formula & symmetry & system & method & remark & result \\
\hline
MgScCu2 & Fm-3m & biaxial ε_∥ = -2%, (111) plane & SevenNet-l3i5 (machine-learned potential) & - & elastic strain energy 5.752 meV per atom; direction-averaged in-plane stress σ_ip (positive for tension) -2.911 GPa \\
Y2OH4 & R-3m & - & HSE & - & m_e* 0.86 m₀ \\
HfTiN2S & I4mm & - & PET-OMAD-S (machine-learned potential) & without LO-TO splitting & highest-frequency Γ mode without LO–TO splitting 660 cm^-1 \\
CuAgZnGeS4 & I-4 & - & r2SCAN0 & - & theoretical smallest direct gap 2.617 eV \\
MgSc2Cd & Fm-3m & lattice parameters set to MgSc2In values & r²SCAN & - & density of states within about 0.2 eV of the Fermi energy 0.971 states/eV per atom; ⟨v_F⟩ 2.619 10⁵ m/s; ħω_p (directional average) 2.816 eV; product of resistivity and electron mean free path, averaged over directions 18.58 10⁻¹⁶ Ω m² \\
Hf2CuH2 & I4/mmm & - & GGA-PBEsol & - & min. optical phonon freq. at Γ (imag. as negative) 97.16 cm^-1 \\
NaLiAg2Sr2S4 & Cm & - & r²SCAN & - & Li–neighbour distance averaged over the 4 closest atoms 2.593 Å; Ag–neighbour distance averaged over the 4 closest atoms 2.643 Å \\
Y3HfO & Pm-3m & - & OFR2 & - & atomic volume 21.9 A^3/atom \\
Rh5Zn & P4/mmm & - & GGA-PBEsol & - & atomic volume 13.4 A^3/atom \\
RuGe2 & C2/m & uniaxial [100] strain of +0.5% & PET-MAD-S 1.6 (machine-learned potential) & without LO-TO splitting & highest-frequency Γ mode without LO–TO splitting 311 cm^-1 \\
MgTi5Al2 & Cmmm & - & GGA-PBEsol & - & density of states within about 0.4 eV of the Fermi energy 1.072 states/eV per atom; Voigt–Reuss–Hill shear modulus 51.85 GPa; VRH Young's modulus 133.6 GPa; max. Γ phonon freq. (computed cell) 332.2 cm^-1; mixing energy relative to Ti3Al and Mg3Al in the I4/mmm structure 49.21 meV per atom; Poisson's ratio (Voigt–Reuss–Hill average) 0.288 \\
Hf5TiS6 & P-62m & +1% biaxial strain in the (0001) plane & GGA-PBEsol & - & density of states within about 0.4 eV of the Fermi energy 0.162 states/eV per atom; elastic strain energy 2.617 meV per atom; direction-averaged in-plane stress σ_ip (positive for tension) 2.567 GPa \\
AlB3N4 & P-4m2 & - & optB86b-vdW & - & formation energy from the elements -1.21 eV per atom \\
Ti2VMo2 & R-3m & - & GGA-PBEsol & - & formation energy from the elements -0.08 eV per atom \\
δ′-Ti2N & I41/amd & -1% biaxial strain in the (001) plane & MN15-L & - & density of states within about 0.2 eV of the Fermi energy 0.352 states/eV per atom \\
Be2SeTe & I-42d & - & GFN1-xTB (tight binding) & - & K_0 85 GPa \\